Calculated properties

crystal	symmetry	system	functional	remark	result
3C-SiC	No. 216	Li incorporated on the Si sublattice, dopant-favourable growth limit, (Δμ_Li, Δμ_Si) = (-0.17, -0.58) eV with respect to the elements	r²SCAN with HSE06 band edges	not checked against measurements	formation energy with Fermi level at valence band top (charge 0) 5.08 eV; formation energy with Fermi level at valence band top (charge -1) 6.49 eV; formation energy with Fermi level at valence band top (charge -2) 8.37 eV; formation energy with Fermi level in mid gap 5.08 eV
ordered Hf0.5Zr0.5O2	No. 2	interstitial Fe atom, ordered alloy, chemical potentials referenced to the elemental phases	HSE06	a lower state may be missing; a hybrid suits this metal reservoir poorly; not checked against measurements	formation energy with Fermi level at valence band top (charge 0) 3.86 eV; formation energy with Fermi level at valence band top (charge -1) 8.84 eV